{"compound": "L10 CoPt", "space_group": "P4/mmm, tetragonal", "system": "-0.75% biaxial strain parallel to (001)", "method": "HSE03", "average in-plane stress (tensile positive) [GPa]": -0.952}